{"compound": "Ta₄W", "space_group": "No. 166", "system": "under uniaxial strain of -3% in the [112̄0] direction", "method": "HSE06", "remark": "without LO-TO splitting", "top zone-centre optical mode [cm⁻¹]": 180}
{"compound": "ReIr₅", "space_group": "No. 65", "method": "HSEsol", "mean atomic volume [Å^3/atom]": 13.8}
{"compound": "W₃V", "space_group": "No. 65", "method": "HISS", "mean atomic volume [Å^3/atom]": 15.1}
{"compound": "WIn2PO8", "space_group": "Cmmm", "method": "HSE06", "electronic DOS in a window of about ±0.4 eV centered on the Fermi energy [states/eV per atom]": 0.196}
{"compound": "cobalt triantimonide skutterudite", "system": "under 1.5 GPa", "method": "DD-RSH-CAM", "computed smallest direct gap [eV]": 1.102, "observed": "CoSb3 (Im-3): band gap 0.04 eV (from Shubnikov-de Haas data, p-type)"}
{"compound": "TlSiTe₃", "space_group": "No. 162", "method": "HSE06", "computed band gap [eV]": 0.00}
{"compound": "CsKPdI₂Cl₂", "space_group": "No. 10", "method": "WC", "remark": "doubtful: it includes the strain energy of another functional's geometry", "CsKPdCl₄–CsKPdI₄ mixing energy (Pmmm endmembers as reference) [meV atom⁻¹]": 4.380}
{"compound": "Ga₃NAs₂", "space_group": "No. 119", "system": "under biaxial strain of +0.5% in the (001) plane", "method": "LAK", "computed band gap [eV]": 0.22}
{"compound": "Sr₃Sc₂Cu₂O₅S₂", "space_group": "No. 139", "method": "HSE06", "heat of formation [eV atom⁻¹]": -2.56}
{"compound": "Tl₂PbI₃Cl", "space_group": "No. 8", "method": "HSE06", "me* [m_0]": 0.50}
{"compound": "Hg₃ZnTe₄", "space_group": "No. 38", "method": "r2SCAN", "unit-cell edge length a [Å]": 4.558, "b-axis length [Å]": 9.148, "unit-cell parameter c [Å]": 12.94, "theoretical density [g/cm³]": 7.250, "⟨dNN⟩ [Å]": 2.753, "shortest bond length from Hg to its first coordination sphere [Å]": 2.815}
{"compound": "phenacite-type germanium nitride", "method": "r2SCAN", "mean atomic volume [Å^3/atom]": 12.4}
{"compound": "SbInO₃", "space_group": "No. 33", "method": "r2SCAN", "theoretical density [g/cm³]": 6.834, "⟨dNN⟩ [Å]": 2.067, "unit-cell edge length a [Å]": 5.944, "b-axis length [Å]": 5.390, "unit-cell parameter c [Å]": 8.634, "avg. NN distance at the Sb site (6 neighbors) [Å]": 2.392}
{"compound": "V₃Ni₂", "space_group": "No. 139", "method": "PET-OMat-S (machine-learned potential)", "heat of formation [eV atom⁻¹]": -0.15}
{"compound": "Ba₃As₃P₃N₈O₆", "space_group": "No. 1", "method": "PBEsol", "remark": "doubtful: the cell isn't fully relaxed", "heat of formation [eV atom⁻¹]": -1.29}
{"compound": "Ta₂Al₃", "space_group": "No. 83", "method": "PET-MAD-S 1.6 (machine-learned potential)", "mean atomic volume [Å^3/atom]": 16.1}